Simulation summary

According to DFT (PBEsol), rhombohedral CuO₂Sc (biaxial ε∥ = +1%, (11-20) plane) (remark: without LO-TO splitting) has a maximum zone-center phonon frequency (no LO-TO splitting) of 675 cm^-1.

According to DFT (PBEsol), B₄ScTa (space group No. 71) (remark: without LO-TO splitting) has a maximum zone-center phonon frequency (no LO-TO splitting) of 859 cm^-1.

According to rVV10, Se₄WZn (space group No. 15) (under 1.5 GPa pressure) (remark: without LO-TO splitting) has a maximum zone-center phonon frequency (no LO-TO splitting) of 260 cm^-1.

At the SevenNet-l3i5 (machine-learned potential) level, Zn2GeTe4 (space group I-4) (remark: without LO-TO splitting) shows a maximum zone-center phonon frequency (no LO-TO splitting) of 229 cm^-1.

According to DFT (PBEsol), K₂Se₂Zn (space group No. 72) (remark: without LO-TO splitting) has a maximum zone-center phonon frequency (no LO-TO splitting) of 224 cm^-1.

According to DFT (PBEsol), Cl₄Na₂O₂Ru (space group No. 139) (remark: without LO-TO splitting) has a maximum zone-center phonon frequency (no LO-TO splitting) of 890 cm^-1.

According to PET-OMAD-S (machine-learned potential), AuC₂SnW₄ (space group No. 187) (remark: without LO-TO splitting) has a maximum zone-center phonon frequency (no LO-TO splitting) of 680 cm^-1.

According to DFT (PBEsol), BeAg2TiS4 (space group I-42m) (-3% uniaxial strain along [100], other dimensions held) (remark: without LO-TO splitting) has a maximum zone-center phonon frequency (no LO-TO splitting) of 508 cm^-1.

According to r2SCAN meta-GGA, K2Li2SeTe (space group P4mm) (+2.4% uniaxial strain along [110]) (remark: without LO-TO splitting) has a maximum zone-center phonon frequency (no LO-TO splitting) of 344 cm^-1.

At the DFT (PBEsol) level, dicalcium silicate (Ca₂SiO₄) (space group No. 15) (remark: without LO-TO splitting) shows a maximum zone-center phonon frequency (no LO-TO splitting) of 932 cm^-1.

At the r2SCAN meta-GGA level, ordered Cs₀.₅Na₀.₅MgSb₀.₂₅As₀.₇₅ (space group No. 107) (remark: without LO-TO splitting) shows a maximum zone-center phonon frequency (no LO-TO splitting) of 338 cm^-1.

At the DFT (PBEsol) level, Mg2Zn2SeS3 (space group C2) (remark: without LO-TO splitting) shows a maximum zone-center phonon frequency (no LO-TO splitting) of 346 cm^-1.

According to r2SCAN meta-GGA, Cd₂GaNaO₄ (space group No. 121) (using the AgCd₂GaO₄ cell parameters) (remark: without LO-TO splitting) has a maximum zone-center phonon frequency (no LO-TO splitting) of 631 cm^-1.

At the r2SCAN meta-GGA level, rhombohedral lanthanum aluminate (space group No. 167) (remark: without LO-TO splitting) shows a maximum zone-center phonon frequency (no LO-TO splitting) of 771 cm^-1.

At the rev-vdW-DF2 level, IrPdCuGa (space group F-43m) (-1% biaxial strain in the (001) plane) (remark: without LO-TO splitting) shows a maximum zone-center phonon frequency (no LO-TO splitting) of 212 cm^-1.

At the PET-OMat-S (machine-learned potential) level, In2Al3P4Sb (space group R3m) (remark: without LO-TO splitting) shows a maximum zone-center phonon frequency (no LO-TO splitting) of 425 cm^-1.